Calculated properties

amorphous HfSiO4 network, one Kr atom, energetically preferred site in one glass model, centered 3.24 Å from the nearest atom of the unperturbed network, closest approach Kr–O at 3.31 Å
functional: rev-vdW-DF2 on r²SCAN+rVV10 geometries
remark: not checked against measurements; a learned potential made the glass
solution energy (from the free gas, negative if bound): -0.34 eV

a-In–Ga–Zn–O with cation ratio In:Ga:Zn = 2:1:2, Zn atom (bonded to 4 O; 2.40 Å from the defect) at interstitial H (charge -1; as a hydroxyl; nearest metals Zn at 2.4 Å, In at 2.5 Å, Zn at 2.7 Å, Zn at 2.7 Å and In at 2.9 Å)
functional: HSE06 on r²SCAN geometries
remark: such values missed their lab check; a learned potential made the glass; metals trap two of the electrons, and in HSE06 such forms are almost never as stable as charge +1; includes a lasting rearrangement of the glass; the sign means little, as η is near 1
quadrupole coupling C_Q of ⁶⁷Zn: -16.8 MHz

clean monoclinic HfO2(-111) surface, one impact of a neutral 50 eV Ar atom, incident along the normal, aimed at a point 0.1 Å from the highest Hf atom, on a line that passes 1.69 Å from O at the top and 0.10 Å from Hf 0.9 Å below the top, slab at 0 K, depths below the host's highest atom, negative above it
functional: r²SCAN molecular dynamics
remark: the pseudopotentials make the closest collision's repulsion too high; one trajectory, not a mean
gain in potential energy (at 26.8 fs): 15.54 eV
gain in potential energy (at 33.8 fs): 4.19 eV
gain in potential energy (at 40.2 fs): 5.94 eV
gain in potential energy (at 46.5 fs): 7.92 eV
gain in potential energy (at 89 fs): 17.69 eV
gain in potential energy (at 507.9 fs): 8.25 eV

Cr_Mo–V_S complex in free-standing monolayer 2H-MoS2
functional: HSE06
remark: a hybrid suits the metal reservoir poorly; a lower bound, as the guest's own compounds aren't counted; not checked against measurements
formation energy when neutral (Mo-rich, with Cr from bcc Cr): 2.72 eV
formation energy when neutral (S-rich, with Cr from bcc Cr): 1.26 eV

hcp Co (P63/mmc), Au on Co's site
functional: PBEsol
remark: the same calculation in RPBE missed its lab check
lowest principal value of the elastic dipole (positive if it expands the crystal): 10.6 eV
middle principal value of the elastic dipole (positive if it expands the crystal): 11.3 eV
highest principal value of the elastic dipole (positive if it expands the crystal): 11.3 eV

Ir(111), with a quarter layer of O in fcc hollows (2×2), C atom (bonded to O and 2 C, and to O of the surface) of intact adsorbed hexafluoroacetylacetone (enol), coverage 0.98 per nm²
functional: r²SCAN ΔSCF on r²SCAN+rVV10 geometries
remark: its lab check passed, but had no case like this; a bond of the surface opens
core-level C 1s binding energy (from the Fermi level, calibrated to one measured line): 287.54 eV

gas-phase dissociative electron attachment e⁻ + TiCpBr → TiCp⁻ + Br
functional: B2GP-PLYP-D3(BJ)//ωB97X-D3(BJ)
remark: not checked against measurements; a ground state's spin is unsure
thermochemical threshold energy at 0 K: 4.46 eV

Ruddlesden-Popper Sr4Ti3O10 with 2 Sr replaced by La and 2 Ti replaced by Al per 2 formula units, lowest arrangement found, stress-free, space group P1, the ideal Ruddlesden-Popper cell's axes a ≤ b, single domain at 0 K and fixed strain
functional: LDA
remark: the same calculation in r2SCAN+rVV10 missed its lab check; functionals disagree on whether it's polar; the cell is polar, so this may be a frozen ferroelectric's response; its symmetry isn't settled
mean static permittivity: 40.2
static permittivity along a: 48.6
static permittivity along b: 48.7
static permittivity along c: 23.4

Si–Si oxidation by HO2⁻(aq) in silicon modeled as the Si(OH)3-SiH3 cluster, 1 further explicit water, etchant at 1 mol/L, multistep oxidation
functional: LC-ωPBE-D3(BJ)/SMD//B3LYP-D4
remark: this method missed its lab check; with so few waters the separated reactants lie too high, so the etchant seems too reactive
Gibbs energy of the reactant complex relative to the separated reactants (25 °C): -9.1 kJ/mol
Gibbs energy of the first transition state relative to the separated reactants (Si-O forms, 25 °C): 11.9 kJ/mol
Gibbs energy of the intermediate relative to the separated reactants (adduct, 25 °C): 1.2 kJ/mol
Gibbs energy of the second transition state relative to the separated reactants (Si-O forms, Si-Si breaks, O-O breaks and H transfer, 25 °C): 42.0 kJ/mol
Gibbs energy of the product complex relative to the separated reactants (25 °C): -543.4 kJ/mol

a-In–Ga–Zn–O with cation ratio In:Ga:Zn = 10:1:1, O atom (bonded to 4 In; 2.89 Å from the defect) at an O vacancy holding two H (charge 0; as two H on metals; the missing O was bonded to 4 In; nearest metals In at 2.1 Å, In at 2.2 Å, In at 2.3 Å, In at 2.3 Å and In at 3.4 Å)
functional: r2SCAN
remark: such values missed their lab check; a learned potential made the glass
quadrupole coupling C_Q of ¹⁷O: 1.32 MHz
field-gradient asymmetry η: 0.86

Pd2Si (dipalladium silicide) (P-62m, hexagonal), freestanding nanowire (growth direction [0001], diameter 0.56 nm), periodic Pd4Si2 cell of 6 atoms, current parallel to the wire, at 300 K
functional: RPBE on rescaled r²SCAN geometries
remark: not checked against measurements; partly reconstructed from the ideal cut
ballistic conductance: 4.31 G₀
ballistic conductance per cross-sectional area: 1.34 ×10¹⁵ S/m²
ratio to the bulk's ballistic conductance per area: 2.83
ratio to the bulk's conductivity (at the same constant relaxation time): 3.94

single Sn atom on freestanding pristine hexagonal bilayer SiO2
functional: r²SCAN+rVV10
remark: not checked against measurements
barrier to pass through the sheet from where it lands: 1.72 eV

Nb7Ru6B8 (P6/m, hexagonal), r2SCAN-optimized geometry
functional: HSE06 + Boltzmann transport with a constant relaxation time
remark: the same calculation in r2SCAN missed its lab check on Hall coefficients for a constant mean free path; a component's sign depends on the scattering that is assumed; so anisotropic that a polycrystal's value can lie far from the mean
ordinary weak-field Hall coefficient at 295 K (negative if electron-like) (field along a): -1.25 ×10⁻¹⁰ m³/C
ordinary weak-field Hall coefficient at 295 K (negative if electron-like) (field along c): -40.0 ×10⁻¹⁰ m³/C
ordinary weak-field Hall coefficient at 295 K (negative if electron-like) (averaged over directions): -14.2 ×10⁻¹⁰ m³/C

antiperovskite Sc3PbB, r2SCAN-optimized geometry
functional: PBEsol + Boltzmann transport with a constant relaxation time
remark: the same calculation in r2SCAN missed its lab check on Hall coefficients for a constant mean free path; the mean Hall coefficient's sign depends on the scattering that is assumed
ordinary weak-field Hall coefficient at 295 K (negative if electron-like): -24.3 ×10⁻¹⁰ m³/C

4H-carborundum, V_Si center, Si(h) site, total magnetization 2 μ_B (q = 0) and 3 μ_B (q = -1), metastable structure at q = 0
functional: HSE06
remark: may be a broken-symmetry spin state
mass-weighted displacement ΔQ between the charge states (0/-1): 0.67 amu^½ Å
largest displacement of an atom between the charge states (0/-1): 0.06 Å

bare Co(0001) versus amorphous SiO2 with 4.1 OH per nm², initial uptake of tricarbonyl(trimethylenemethane)ruthenium after the inhibitor 3-hexyne (100 Pa; a layer with a one-molecule gap in each cell wherever it stays), precursor at 10 Pa
functional: transition-state theory on r²SCAN+rVV10 (no better than guessing on published processes)
remark: this method missed its lab check on sticking probabilities; first steps on ideal surfaces, not a film's selectivity; one patch of a glass that a learned potential made; the limits are for a further step that takes 1 s or no time; the reference surface relaxed to a lower form; the slab has a lower form; this approach missed its lab check on selectivity; uptake on Co(0001) is rough
lower limit of log10 of the uptake rate on Co(0001) over that on SiO2 (250 °C): 1.3
lower limit of log10 of the uptake rate on Co(0001) over that on SiO2 (350 °C): 1.1
upper limit of log10 of the uptake rate on Co(0001) over that on SiO2 (250 °C): 2.8
upper limit of log10 of the uptake rate on Co(0001) over that on SiO2 (350 °C): 4.4

H2O on the unpassivated (10-10) face of wurtzite ZnO, undissociated, 0.75 molecules/nm²
functional: r²SCAN+rVV10
net Bader charge on the adsorbate: 0.02 e
vacuum level shift on adsorption: -0.33 eV

Al(N(CH3)2)(CH3)2 adsorbed on Mo(110)
functional: optB88-vdW//rev-vdW-DF2
remark: the same calculation in rev-vdW-DF2 missed its lab check; some starts fell apart, so it may be short-lived
adsorption energy (negative if bound): -2.42 eV
formation energy (against Al(s), CH4(g), NH3(g) and H2(g)): 0.19 eV

β-Si3N4(0001) with 6.0 F and 6.0 NH per nm², recoil ejection of H from the surface, outward normal impulse on the hydrogen atom, bound to 1 surface nitrogen atom and recessed 0.45 Å from the highest atom, 1.50 nm² simulation cell at 0 K
functional: RPBE on r²SCAN geometries
remark: not checked against measurements
frozen-atom removal energy (to take neutral H far away with every atom frozen): 4.76 eV

V_O near the a-ZrO2/a-Al2O3 interface, 4.2 Å deep in the a-ZrO2 layer measured from interface 1, bonded to 3 Zr
functional: TASK
remark: one site in one model; a nearby site is lower; a lower state of another sort isn't counted; a lower structure may be missing; the same calculation in HSE06 missed its lab check
effective correlation energy U (charge +1): 0.39 eV

silicon (100) surface (2×1) whose dimers each carry one hydrogen atom and one OH group, with all the groups on the same side of the row, surface Si atom (bonded to O and 2 Si, and to O of the adsorbate; 1.4 Å below the adsorbate-free surface's top heavy atom) beside reacted EtCOOH (inserted into a surface Si-Si bond), at a coverage of 0.85/nm²
functional: r²SCAN on r²SCAN+rVV10 geometries
remark: other products may be lower
Bader charge of Si (ground state): 1.60 e
Bader charge of Si (with the core hole, counting its charge): 0.87 e

process e⁻ + TiCl3(NSi2H6) → TiCl3 + NSi2H6⁻ (dissociative attachment, gas phase)
functional: B2GP-PLYP-D3(BJ)//ωB97X-D3(BJ)
remark: not checked against measurements
thermochemical threshold energy at 0 K: 1.18 eV

transition state of the gas-phase reaction Zr(N(CH3)2)4 + cyclo[OSiH2OSiH2] → Zr(OSiH2OSiH2N(CH3)2)(N(CH3)2)3, singlet path, step 2 of 2; second reactant: a molecular model of a siloxane ring of two Si; surface modeled: silica
functional: ωB97X-D3(BJ)
Zr-N distance (bond that the reaction breaks): 2.32 Å
Zr-N Mayer bond order (bond that the reaction breaks): 0.36
Si-O distance (bond that the reaction breaks): 1.92 Å
Si-O Mayer bond order (bond that the reaction breaks): 0.57
Zr-O distance (bond that the reaction forms): 2.19 Å
Zr-O Mayer bond order (bond that the reaction forms): 0.33

bare Ru(0001) slab, F atom (in F5Mo; bonded to Mo, and to Ru of the surface; F-Mo 1.98 Å, F-surface Ru 2.17 Å; one of 2 alike) of the adsorbed product of the step MoF6 → MoF5* + F*, at a coverage of 0.99/nm²
functional: r²SCAN ΔSCF on r²SCAN+rVV10 geometries
remark: not checked against measurements; the product may have lower forms
core-level F 1s binding-energy shift (relative to F bonded to Mo in gaseous MoF6, after adding the adsorbate-free surface's work function): -4.01 eV
initial-state part of the F 1s shift (relative to F bonded to Mo in gaseous MoF6, after adding the adsorbate-free surface's work function): -1.32 eV
final-state (screening) part of the F 1s shift (relative to F bonded to Mo in gaseous MoF6, after adding the adsorbate-free surface's work function): -2.69 eV

V_O near the a-Al2O3/a-SiO2 interface, 4.4 Å deep in the a-Al2O3 layer measured from interface 1, bonded to 3 Al
functional: HISS
remark: one site in one model; a metastable level in HSE06; the glass itself may hold the carrier; the same calculation in HSE06 missed its lab check
transition level above valence band of amorphous Al2O3 (0/-1): 6.24 eV
transition level above valence band of amorphous Al2O3 (-1/-2): 6.03 eV

gaseous SnMe3(SiCl3), name: trimethyl(trichlorosilyl)tin
functional: ωB97M-V//ωB97X-D3(BJ)
remark: not checked against measurements
vertical ionization energy: 9.41 eV
adiabatic ionization energy: 8.62 eV
adiabatic electron affinity: 0.53 eV
anion vertical detachment energy: 1.91 eV

amorphous Hf2Si2O5N2 network, reaction Si-O + HF → Si-F + H-O of one molecule with one Si-O bond, at one 1.64 Å bond picked for a low transition state and for a low product, with the attacked Si bonded to 3 O and 1 N, and the leaving O to 1 Si and 2 Hf at angles of 90° and 138° to the bond, at the transition state
functional: r²SCAN+rVV10
remark: a learned potential made the glass; other bonds change too; the attacked bond doesn't fully break
Bader charge of the attacked Si: 3.18 e
Bader charge of the leaving O: -1.52 e
Bader charge of the molecule's F: -0.81 e
Bader charge of the transferred H: 0.71 e

low quartz (silicon(IV) oxide), Te_O center, total magnetic moment 2 μB for q = +2 and 1 μB for q = +1, metastable configuration at q = +2
functional: r2SCAN
remark: one vibration describes it poorly; such values missed their lab check
effective phonon energy (charge +2, along the +2/+1 configuration coordinate): 51 meV
Huang Rhys factor (charge +1, from the geometry of charge +2): 44
effective phonon energy (charge +1, along the +2/+1 configuration coordinate): 32 meV

wurtzite aluminium nitride (P6_3mc, hexagonal), H_i center, total magnetic moment 0 μB for q = +1 and 1 μB for q = 0, metastable configuration at q = 0
functional: r2SCAN
remark: one charge is never the lowest (negative U)
mass-weighted displacement ΔQ between the charge states (+1/0): 2.60 amu^½ Å
largest displacement of an atom between the charge states (+1/0): 0.36 Å

Mg-doped wurtzite ZnO with Mg on 33.3% of cation sites, (0001) film, εxx = εyy = +2%, single SQS cell (Zn32Mg16O48)
functional: LDA
remark: the same calculation in r2SCAN+rVV10 missed its lab check
optical permittivity perpendicular to c: 4.04
optical permittivity along c: 4.10

5-layer stack of BN in Ab Bc Ab Ba Ac stacking, stacking listed bottom to top, anions in uppercase
functional: r²SCAN+rVV10
remark: not checked against measurements
mean electrostatic potential at layer 2's atoms minus layer 1's (from the bottom): 139.0 mV
electron transfer upward from layer 1 to layer 2: -3.29 ×10¹² cm⁻²
mean electrostatic potential at layer 3's atoms minus layer 2's (from the bottom): -115.3 mV
electron transfer upward from layer 2 to layer 3: 3.24 ×10¹² cm⁻²
mean electrostatic potential at layer 4's atoms minus layer 3's (from the bottom): -1.9 mV
electron transfer upward from layer 3 to layer 4: 0.01 ×10¹² cm⁻²

wurtzite CoO(0001) with 5.7 bridging OH per nm² (a model of cobalt's native oxide), tetrakis(ethylmethylamido)hafnium adsorbed, 1.40 nm² cell
functional: optB88-vdW//r²SCAN+rVV10
remark: not checked against measurements; includes a rearrangement of the surface; this method nearly closes the oxide's gap
molecular adsorption energy (negative if bound): -2.30 eV